Computed values

A surface Zr atom (bonded to 7 O, and to N of the adsorbate; 1.4 Å below the adsorbate-free surface's top heavy atom) beside the adsorbed product of the step O-H* + Ta(NMe2)5 → O-Ta(NMe2)4* + HNMe2 on OH-terminated m-ZrO2(001) (7.5 bridging OH nm⁻²) (coverage 0.93 × 10¹⁴ cm⁻²) was studied in r²SCAN ΔSCF on r²SCAN+rVV10 geometries (remark: its lab check passed, but had no case like this; its calibration, in a metal, may not carry over; the product may have lower forms; less sure for a transition metal in a compound), where its binding energy Eb of the zirconium 3d5/2 level with respect to the vacuum level of the surface without adsorbates (calibrated to one measured line) equals 186.62 eV.